{"compound": "monoclinic Pd₃Se₄", "space_group": "C2/m", "system": "(110) face, t_film = 10.9 Å", "method": "HSE06", "electronic density of states near the Fermi level (within about 0.2 eV) [states/eV per atom]": 0.268}
{"compound": "orthorhombic CoTa", "space_group": "Cmcm", "system": "(010) face, t_film = 4.1 Å", "method": "r²SCAN+rVV10", "electronic density of states near the Fermi level (within about 0.2 eV) [states/eV per atom]": 1.346}
{"compound": "cubic MnTa", "space_group": "Pm3̄m", "system": "(110) face, t_film = 6.4 Å", "method": "GGA-PBEsol", "electronic density of states near the Fermi level (within about 0.2 eV) [states/eV per atom]": 1.042, "degree of spin polarisation around E_F [%]": -38.46, "largest on-site spin moment [μ_B]": 1.301}
{"compound": "Zr6PdSe2", "space_group": "P-62m", "system": "(10-10) surface, 6.4 Å film", "method": "GGA-PBEsol", "electronic density of states near the Fermi level (within about 0.2 eV) [states/eV per atom]": 1.455}
{"compound": "Y6MnSn2", "space_group": "P-62m", "method": "r²SCAN", "electronic density of states near the Fermi level (within about 0.2 eV) [states/eV per atom]": 0.656, "largest on-site spin moment [μ_B]": 4.121}
{"compound": "LaNi2In", "space_group": "R-3m", "method": "r²SCAN", "electronic density of states near the Fermi level (within about 0.2 eV) [states/eV per atom]": 0.714, "Fermi velocity averaged over the Fermi surface [10⁵ m/s]": 4.111}
{"compound": "rhombohedral In₃Se₂", "space_group": "R3̄m", "system": "(101̄1) face, t_film = 3.5 Å", "method": "r²SCAN", "electronic density of states near the Fermi level (within about 0.2 eV) [states/eV per atom]": 0.445}
{"compound": "Zr2MoSi6", "space_group": "C222", "system": "(001) surface, 6.7 Å film", "method": "HSE06", "electronic density of states near the Fermi level (within about 0.2 eV) [states/eV per atom]": 0.400}
{"compound": "tetragonal CuAu", "space_group": "I4₁/amd", "system": "(100) face, t_film = 11.3 Å", "method": "rev-vdW-DF2", "remark": "doubtful", "electronic density of states near the Fermi level (within about 0.2 eV) [states/eV per atom]": 0.355}
{"compound": "Mo2ReS5Te", "space_group": "Cm", "method": "HSE06+D3(BJ)", "electronic density of states near the Fermi level (within about 0.2 eV) [states/eV per atom]": 0.260}
{"compound": "tetragonal CuAuYSi₂", "space_group": "I4̄m2", "method": "HSE06", "electronic density of states near the Fermi level (within about 0.2 eV) [states/eV per atom]": 0.171}
{"compound": "LaZr2Ir2", "space_group": "I4/mmm", "method": "r²SCAN+SOC", "electronic density of states near the Fermi level (within about 0.2 eV) [states/eV per atom]": 0.739}
{"compound": "orthorhombic Ni₅GeAs₂", "space_group": "Immm", "system": "(001) face, t_film = 16.8 Å", "method": "GGA-PBEsol", "electronic density of states near the Fermi level (within about 0.2 eV) [states/eV per atom]": 0.603}
{"compound": "hexagonal Ag₂AuPt", "space_group": "P6̄m2", "system": "(112̄0) face, t_film = 8.4 Å", "method": "HSE06", "remark": "doubtful: differences from other cells or methods may come from unequal k-meshes, smearings or other settings", "electronic density of states near the Fermi level (within about 0.2 eV) [states/eV per atom]": 0.282}
{"compound": "monoclinic Pt₂TaS₂Se₄", "space_group": "Cm", "system": "nanosheet, 1L", "method": "r²SCAN+D3(BJ)", "remark": "doubtful: the k-mesh, or the interpolation on it, may be too coarse", "electronic density of states near the Fermi level (within about 0.2 eV) [states/eV per atom]": 0.481}
{"compound": "In₂Te", "system": "(100) slab, ~9 Å thick", "method": "SOGGA", "electronic density of states near the Fermi level (within about 0.2 eV) [states/eV per atom]": 0.342}